gaseous IrCp(CO)(NCMe), name: (acetonitrile)(carbonyl)(cyclopentadienyl)iridium by G0W0@ωB97X-D3(BJ)//ωB97X-D3(BJ) (remark: not checked against measurements) -> binding energy of occupied level 1 counted down from the HOMO, degenerate levels counted once 7.4 eV, binding energy of occupied level 2 counted down from the HOMO, degenerate levels counted once 8.3 eV, binding energy of occupied level 3 counted down from the HOMO, degenerate levels counted once 8.6 eV, binding energy of occupied level 4 counted down from the HOMO, degenerate levels counted once 9.1 eV, binding energy of occupied level 5 counted down from the HOMO, degenerate levels counted once 10.1 eV, binding energy of occupied level 6 counted down from the HOMO, degenerate levels counted once 10.7 eV
protolytic elimination of HF from Ru(OH)F4 + H2O to form Ru(OH)2F3 in the gas phase by PBE0-D3(BJ)//ωB97X-D3(BJ) (remark: the same calculation in ωB97M-V missed its lab check on transition metals' reaction enthalpies) -> molar reaction enthalpy ΔrH at T = 298 K -19.3 kJ mol⁻¹
decomposition of surface-bound HCOOH to surface-bound COOH and H on Ru(0001) with 11.8 coadsorbed F atoms per nm², simulation cell of 1.02 nm² in the surface plane by RPBE//rev-vdW-DF2 (remark: any barrier to entering the layer is left out) -> transition-state energy referenced to the vapor-phase reactant 1.45 eV
wurtzite GaN in P63mc, Ca on Ga's site next to F on N's site, charge 0, spin 1/2, about C1 symmetry, nucleus: N with 4 Ga at 1.93 to 1.95 Å, 4.84 Å from the atom with the most spin by hybrid DFT (HSE06) (remark: this charge is never the stable one) -> p-projected spin magnetization within the atom's PAW sphere 0.006 electrons
amorphous In-Ga-Zn oxide (In:Ga:Zn = 5:1:6), O atom (bonded to 2 In, 1 Ga and 1 Zn; 3.96 Å from the defect) at interstitial H (charge -1; as H on metal; nearest metals In at 1.8 Å, In at 1.9 Å, In at 2.8 Å, Ga at 3.1 Å and In at 3.5 Å) by DFT (r2SCAN) (remark: such values missed their lab check; a learned potential made the glass; usually not the lowest form at this charge; includes a lasting rearrangement of the glass) -> ¹⁷O quadrupole coupling constant (C_Q) 3.66 MHz, ηQ 0.72
hydroxylated bixbyite In2O3(111) with 3.4 bridging OH/nm², reaction O-H* + InMe2Cl → O-InMeCl* + CH4 (first ligand exchange), 1.78 nm² slab cell by r²SCAN+rVV10 -> ZPE(TS) − ZPE(adsorbed state) -0.14 eV, ZPE correction to the apparent activation barrier, measured from the separated reactants -0.07 eV, zero-point energy correction to the adsorption energy before reaction 0.07 eV, ZPE contribution to the overall reaction energy, with reactants and products both at infinite separation 0.02 eV
an O vacancy with added N near the interface of monoclinic HfO2(001) on amorphous SiO2, 1.5 Å into the monoclinic HfO2 from interface 1 by DFT (r2SCAN) (remark: one site in one model; a lower state of another sort isn't counted; the defect moves or rebonds away from this site; includes a wider rearrangement of the stack; not checked against measurements) -> binding energy (positive if bound) relative to a free N atom (Fermi level at the VBM of monoclinic HfO2) 3.58 eV
the gas-phase dissociative electron attachment e⁻ + GaCl2(hmds) → GaCl2 + hmds⁻, hmds: bis(trimethylsilyl)amido by ωB97M-V//ωB97X-D3(BJ) (remark: not checked against measurements) -> 0 K thermochemical threshold energy 1.34 eV
amorphous In-Ga-Zn-O (In:Ga:Zn = 1:3:2), O atom (bonded to 3 Ga; to 3 Ga and 1 Zn without the defect; 2.28 Å from the defect) at an O vacancy (charge 0; the missing O was bonded to 1 In, 2 Ga and 1 Zn; nearest metals In at 1.6 Å, Ga at 2.0 Å, Zn at 2.1 Å, Ga at 2.2 Å and Zn at 3.6 Å) by HSE06 on r²SCAN geometries (remark: such values missed their lab check; a learned potential made the glass) -> ¹⁷O quadrupole coupling constant (C_Q) 3.93 MHz
Q³ α-cristobalite SiO2(101) surface (4.9 SiOH nm⁻²), band of the antisymmetric deformation of CH3 bonded to Si (6 modes per cell) at the reacting site after the step Hf-O-H* + SiMe3(NMe2) → Hf-O-SiMe3* + HNMe2 (earlier: HfCl4 binds at O-H and loses Cl as HCl, then H2O replaces the grafted group's Cl with OH, releasing HCl (three times)), lateral cell size 1.6 nm² by DFT (PBEsol) (remark: not checked against measurements; another conformer than in r2SCAN+rVV10; a dipole slope is far from the other methods'; the product may have lower forms; rough, from few k-points) -> infrared band strength per cell, summed over the two in-plane axes 13 km/mol
o-HfO2 in Pca21, La dopant on a Hf site next to a C dopant on an O site, minimum-energy configuration at every charge state by DD-r²SCAN (remark: not checked against measurements) -> lowest diagonal component of the elastic dipole tensor in its principal axes, for charge state -1 and a Fermi level at the valence band edge (positive if it swells the crystal) 16.7 eV, median eigenvalue of Pij for q = -1 and EF = Ev (positive = lattice expansion) 21.9 eV, largest eigenvalue of the defect force-dipole tensor at charge -1, with the Fermi level at the valence band edge (positive when the defect expands the lattice) 35.5 eV
ZnTe in F-43m, under uniaxial tension along [110], all other stress components relaxed by DFT (PBEsol) (remark: not checked against measurements) -> engineering strain at the peak of the tensile stress–strain curve 25 %